Formula & Symmetry & Case & Theory & Remark & Result \\
\hline
CaGe2O5 & Pbam & (010) surface, ending in half a plane of Ge2O2 over O, from the bulk band edges & r2SCAN meta-GGA & - & ionization potential 8.37 eV \\
AgPdBr3 & P-1 & - & r2SCAN+rVV10 & - & exfoliation energy without relaxing the layer 15.1 meV/Å²; layer spacing in the crystal 6.28 Å; shortest contact between layers 3.62 Å \\
Nb9MoO25 & C2 & (100) surface, ending in half a plane of O over NbO & r2SCAN+U & - & surface energy 0.85 J/m² \\
Ge2TeSe & R3m & Se on the Ge site, Wyckoff position 3a at (0, 0, 0.17), chemical potentials most favourable to the defect & r2SCAN+rVV10 with HSE06 band edges & further charges may be stable & formation energy with Fermi level in mid gap 0.39 eV \\
SrCa2O3 & P-3m1 & (10-11) surface, ending in half a plane of Sr over O & r2SCAN meta-GGA & - & outer atoms move out from slab middle (Sr) 0.23 Å \\
ZnSe & - & Cl migration by the interstitial mechanism, zinc-blende, charge +1 & r2SCAN meta-GGA & this method missed its lab check & migration barrier (in all three dimensions) 0.59 eV \\
Ba2BiInS5 & Cmc21 & substitutional Sn on the In site & r2SCAN+rVV10 with HSE06 band edges & - & unpaired electrons (charge +1) 0.00; unpaired electrons (charge 0) 1; unpaired electrons (charge -1) 0.00 \\
BiCoO(AsO4) & P-1 & (100) surface, BiO termination above O, from the bulk band edges & r2SCAN+U & - & ionization potential 5.62 eV \\
calcium selenogallate & Fddd & Ga on the Se site, Wyck. 32h, x/a = 0.0, y/b = 0.09, z/c = 0.25 & r2SCAN with HSE06 band edges & further charges may be stable & unpaired electrons (charge +3) 0.00; unpaired electrons (charge +2) 1; unpaired electrons (charge +1) 0.00; unpaired electrons (charge -1) 0.00; unpaired electrons (charge -2) 1; unpaired electrons (charge -3) 0.00 \\
Ag2CdGeTe3Se & Cm & interstitial H & HSE06 hybrid DFT & - & transition level above valence band (+1/0) 0.63 eV; transition level below conduction band (+1/0) 0.01 eV \\
CaV3O7(110) slab & Pnma & O termination above V, from the bulk band edges & HSE06 hybrid DFT & - & electron affinity 2.89 eV \\
gallium phosphide & - & interstitial Si (Si_{i}) diffusion, neutral charge state & HSE06 hybrid DFT & - & migration barrier (in all three dimensions) 0.92 eV \\